[DFT (LDA)] w-Al0.67Sc0.33N:B with B at 8.33% of cation sites, relaxed lattice parameters and positions (zero stress), one Al28Sc16B4N48 SQS, no configurational averaging (remark: not checked against measurements): a-axis lattice constant = 3.229 angstrom, lattice parameter c = 4.837 angstrom
[CCSD(T)//ωB97X-D3(BJ)] gas-phase dissociative ionization e⁻ + GaH2Ph → GaHPh⁺ + H + 2 e⁻ (remark: not checked against measurements): thermochemical threshold at 0 K = 9.79 eV
[optB88-vdW//rev-vdW-DF2] dissociation of adsorbed SiHF3 into adsorbed SiHF2 and F on Mo(111) (remark: the same calculation in rev-vdW-DF2 missed its lab check; it probably has a faster way to split; the saddle is mainly another motion than the bond's breaking): forward barrier Ea,fwd, referenced to the adsorbed reactant = 0.17 eV, transition-state level on the energy profile, with the gas-phase reactant as zero = -0.22 eV
[rev-vdW-DF2] a 2-atom Au cluster on bare α-Al2O3(0001), unreacted with the surface (remark: the same calculation in r2SCAN+rVV10 missed its lab check; the flat form isn't level): energy of the heaped or upright form less the flat-lying form = 0.26 eV
[PBEsol + Boltzmann transport with a constant mean free path] Rb3Au7 (Cmmm), relaxed using the r2SCAN functional, a the shortest axis and b the longest (remark: not checked against measurements): transverse ordinary magnetoresistance Δρ/ρ0 (three-axis mean, B × mean free path = 100 T·nm) = 2.5 %, transverse ordinary magnetoresistance Δρ/ρ0 (three-axis mean, B × mean free path = 1000 T·nm) = 63 %, orbital magnetoresistance with field parallel to current (average of three axes, B times mean free path = 100 T nm) = 0.94 %, orbital magnetoresistance with field parallel to current (average of three axes, B times mean free path = 1000 T nm) = 18 %
[CCSD(T)//ωB97X-D3(BJ)] gaseous SiF2(NH2), name: amidodifluorosilicon (remark: not checked against measurements): vertical IP = 8.86 eV, adiabatic IE = 7.52 eV, vertical electron affinity = 0.94 eV, adiabatic electron affinity (EA_a) = 1.71 eV, vertical electron detachment energy of the anion = 2.59 eV
[transition-state theory on rev-vdW-DF2//r2SCAN+rVV10] clean W(110), dicarbonyl(methylcyclopentadienyl)(nitrosyl)molybdenum adsorbed on a full inhibitor layer of aniline (bound by aniline → C6H6N* + ½ H2; 2.0 per nm²), less one molecule per cell,, 10 Pa gas pressure, 1.48 nm² cell (remark: not checked against measurements; the adsorbed molecule has taken so much charge that it has all but reacted; with estimated vibrations): base-10 logarithm of the equilibrium fractional coverage of the intact adsorbate at 250 °C, without reactions = 0.0
[CCSD(T)//ωB97X-D3(BJ)] gas-phase ion-pair formation e⁻ + AsH2(vinyl) → AsH2⁻ + C2H3⁺ + e⁻ (remark: not checked against measurements): thermochemical threshold at 0 K = 10.41 eV
[PBE0-D3(BJ)//ωB97X-D3(BJ)] gaseous Mo(CO)(N2), name: carbonyl(dinitrogen)molybdenum (remark: a ground state's spin is unsure): vertical IP = 6.76 eV
[ωB97M-V/SMD//B3LYP-D4] water-induced Si–O bond scission of Si(CH3)3-OSi(CH3)3 in aqueous medium, in neat water with 3 additional explicit waters, direct route without adduct formation (remark: this method missed its lab check): activation free energy at 25 °C (largest rise from the reactants or any earlier minimum) = 162.8 kJ/mol, log₁₀(k_TST/s⁻¹) per bond (pure H₂O, 25 °C) = -15.7
[DFT (r2SCAN)] 4H-SiC:In (P63mc, [In] = 1.0×10²¹ cm⁻³, 2.08% of Si sites), ordered array of neutral impurities on hexagonal (h) sites, 4 nearest-neighbor C, pure host's r2SCAN lattice, local symmetry 3m, spin-orbit coupling neglected (remark: not checked against measurements; another form is close in energy, and other methods may prefer it): energy of the lowest VBM-derived level in the doped crystal relative to the undoped VBM = -0.357 eV, spectral weight of the lowest VBM-derived level = 19 %, doping shift ΔEv of the second-lowest-energy component of the split VB edge = 0.118 eV, weight of the second-lowest split VBM level in the spectral function = 77 %
[DFT-PBEsol] HfO2 in the polar orthorhombic Pca2_1 structure with Gd replacing 6.25% and Sc replacing 6.25% of the cations, charge-balanced by vacancies on 3.12% of the O sites, relaxed lattice parameters and positions (zero stress), one Hf28Gd2Sc2O62 SQS, no configurational averaging (remark: not checked against measurements): bulk modulus (Voigt–Reuss–Hill average) = 209 GPa, shear modulus G (VRH) = 96 GPa